Simulation summary

compound; case; method; ⟨r(Mn–O_phosphoryl)⟩ [angstrom]; d_avg(Mn–OH₂) [angstrom]; number of hydrogen bonds donated to outer-sphere water molecules; total number of HBs accepted from the outer solvating waters
aqueous [Mn(H2PO4)2(H2O)4]; "octahedral, sextet, ligand bound by 2 phosphoryl O, protonated at phosphoryl O ×4; ligand, in any protonation state: phosphate"; B3LYP-D4/C-PCM with 12 explicit outer waters; 2.142; 2.257; 9; 7